## NaH (space group Fm-3m, No. 225), neutral H vacancy defect, supercell of 32 atoms
DFT (PBEsol) results
mean outward displacement of first-shell atoms from the defect site: 0.056 Å
largest host-atom relaxation distance: 0.056 Å

## Nb2MnCoSb2 (space group R3m), neutral Mn-on-Co antisite, 24-atom cell
DFT (PBE) results
mean outward displacement of first-shell atoms from the defect site: -0.016 Å
largest host-atom relaxation distance: 0.031 Å

## NbTaC (space group P3m1, No. 156), neutral Nb vacancy defect, supercell of 27 atoms
DFT (PBEsol) results
mean outward displacement of first-shell atoms from the defect site: 0.059 Å
largest host-atom relaxation distance: 0.059 Å

## WMoSeSTe2 (space group P3m1), neutral Mo vacancy (next to 3 Se and 3 Te), 36-atom cell
rev-vdW-DF2 results
mean outward displacement of first-shell atoms from the defect site: -0.041 Å
largest host-atom relaxation distance: 0.180 Å

## MoRuK2O6 (space group P4/mmm, No. 123), neutral O vacancy defect (next to 2 Ru), supercell of 30 atoms
DFT (PBE) results
mean outward displacement of first-shell atoms from the defect site: 0.132 Å
largest host-atom relaxation distance: 0.245 Å

## CuAu-I AlInAs2, neutral antisite Al on the As sublattice, supercell of 32 atoms
DFT (PBEsol) results
mean outward displacement of first-shell atoms from the defect site: 0.033 Å
largest host-atom relaxation distance: 0.216 Å

## ZrTi2HfS8 (space group P2/m, No. 10), neutral S vacancy defect (next to 2 Hf and 1 Ti), supercell of 24 atoms
PBE+D3(BJ) results
mean outward displacement of first-shell atoms from the defect site: 0.066 Å
largest host-atom relaxation distance: 0.113 Å

## PdTeSe (space group P3m1), neutral Te-on-Pd antisite, 27-atom cell
DFT (PBEsol) results
mean outward displacement of first-shell atoms from the defect site: 0.234 Å
largest host-atom relaxation distance: 0.285 Å

## Cd2SeTe (space group R3m, No. 160), neutral Te vacancy defect (site 2 of 2), supercell of 32 atoms
DFT (PBE) results
mean outward displacement of first-shell atoms from the defect site: -0.123 Å
largest host-atom relaxation distance: 1.240 Å

## HgCdTe2 (space group P3m1, No. 156), neutral Cd vacancy defect, supercell of 36 atoms
DFT (r2SCAN) results
mean outward displacement of first-shell atoms from the defect site: -0.251 Å
largest host-atom relaxation distance: 0.307 Å

## Cd6SSe5 (space group Cm, No. 8), neutral Cd vacancy defect (site 4 of 6), supercell of 24 atoms
DFT (r2SCAN) results
mean outward displacement of first-shell atoms from the defect site: -0.069 Å
largest host-atom relaxation distance: 0.117 Å

## ZrTiGe2Si2 (space group F222), neutral Zr-on-Ti antisite, 36-atom cell
DFT (PBE) results
mean outward displacement of first-shell atoms from the defect site: 0.047 Å
largest host-atom relaxation distance: 0.061 Å

## AlSc3N4 (space group I4/mmm, No. 139), neutral antisite Sc on the Al sublattice, supercell of 32 atoms
DFT (PBE) results
mean outward displacement of first-shell atoms from the defect site: 0.062 Å
largest host-atom relaxation distance: 0.093 Å

## covellite CuS (space group P6_3/mmc, No. 194), neutral S vacancy defect (5-fold site), supercell of 36 atoms
DFT (r2SCAN) results
mean outward displacement of first-shell atoms from the defect site: -0.470 Å
largest host-atom relaxation distance: 0.618 Å

## W3GeSi5 (space group Fmm2, No. 42), neutral Si vacancy defect (next to 3 Ge, 2 Si and 5 W), supercell of 27 atoms
DFT (r2SCAN) results
mean outward displacement of first-shell atoms from the defect site: -0.014 Å
largest host-atom relaxation distance: 0.194 Å

## WO3 (space group Pm-3m, No. 221), neutral O vacancy defect, supercell of 32 atoms
DFT (PBE) results
mean outward displacement of first-shell atoms from the defect site: 0.106 Å
largest host-atom relaxation distance: 0.106 Å

## AlGa4InSb6 (space group P3m1, No. 156), neutral antisite Al on the Ga sublattice (site 3 of 4), supercell of 36 atoms
DFT (PBE) results
mean outward displacement of first-shell atoms from the defect site: 0.003 Å
largest host-atom relaxation distance: 0.005 Å

## Al2YLaO6 (space group R32, No. 155), neutral Al vacancy defect, supercell of 40 atoms
DFT (PBEsol) results
mean outward displacement of first-shell atoms from the defect site: 0.120 Å
largest host-atom relaxation distance: 0.567 Å

## A15 Mo3Ge (space group Pm-3n, No. 223), neutral Mo vacancy defect, supercell of 32 atoms
DFT-LDA results
mean outward displacement of first-shell atoms from the defect site: -0.041 Å
largest host-atom relaxation distance: 0.112 Å

## Al5Cu (space group P-3m1, No. 164), neutral Al vacancy defect (site 2 of 5), supercell of 48 atoms
DFT (PBEsol) results
mean outward displacement of first-shell atoms from the defect site: -0.041 Å
largest host-atom relaxation distance: 0.090 Å

## SnGeO2 (space group P4/nmm), neutral O vacancy (next to 4 Ge), 32-atom cell
rVV10 results
mean outward displacement of first-shell atoms from the defect site: -0.004 Å
largest host-atom relaxation distance: 0.049 Å

## FePI (space group Pmn2_1, No. 31), neutral antisite Fe on the P sublattice, supercell of 24 atoms
DFT (PBEsol) results
mean outward displacement of first-shell atoms from the defect site: 0.054 Å
largest host-atom relaxation distance: 0.080 Å

## Sn2ReMoS8 (space group P3m1, No. 156), neutral S vacancy defect (site 2 of 8), supercell of 36 atoms
PBE+D3(BJ) results
mean outward displacement of first-shell atoms from the defect site: -0.101 Å
largest host-atom relaxation distance: 0.163 Å

## AlGaInN3 (space group P3m1, No. 156), neutral Ga vacancy defect (site 1 of 2), supercell of 36 atoms
DFT (PBEsol) results
mean outward displacement of first-shell atoms from the defect site: 0.293 Å
largest host-atom relaxation distance: 0.408 Å

## HfSiC2 (space group R3m), neutral Si-on-C antisite (next to 3 Hf and 1 Si), 28-atom cell
DFT (r2SCAN) results
remark: doubtful: a label or description may not fit the structure that was computed
mean outward displacement of first-shell atoms from the defect site: 0.173 Å
largest host-atom relaxation distance: 0.692 Å

## BiAs (space group R3m, No. 160), neutral antisite Bi on the As sublattice, supercell of 32 atoms
DFT (r2SCAN) results
mean outward displacement of first-shell atoms from the defect site: 0.171 Å
largest host-atom relaxation distance: 0.172 Å

## Zr3CN (space group R32), neutral C vacancy, 30-atom cell
DFT (PBEsol) results
mean outward displacement of first-shell atoms from the defect site: 0.051 Å
largest host-atom relaxation distance: 0.094 Å

## Pt10PbSnSi2 (space group Pmmm), neutral Sn-on-Si antisite, 28-atom cell
DFT (PBEsol) results
mean outward displacement of first-shell atoms from the defect site: 0.129 Å
largest host-atom relaxation distance: 0.150 Å

## GeSi2 (space group P3m1, No. 156), neutral Si vacancy defect (site 6 of 8), supercell of 36 atoms
DFT (PBEsol) results
mean outward displacement of first-shell atoms from the defect site: -0.362 Å
largest host-atom relaxation distance: 0.719 Å

## Mo3WSeTe7 (space group P3m1, No. 156), neutral Mo vacancy defect (site 1 of 3), supercell of 36 atoms
rVV10 results
mean outward displacement of first-shell atoms from the defect site: -0.055 Å
largest host-atom relaxation distance: 0.067 Å

## TiZrPb2O6 (space group P4mm, No. 99), neutral Pb vacancy defect (site 1 of 2), supercell of 30 atoms
DFT-LDA results
mean outward displacement of first-shell atoms from the defect site: 0.086 Å
largest host-atom relaxation distance: 0.189 Å

## Mo2STe3 (space group P3m1), neutral Te vacancy (site 2 of 3), 24-atom cell
rVV10 results
mean outward displacement of first-shell atoms from the defect site: -0.103 Å
largest host-atom relaxation distance: 0.127 Å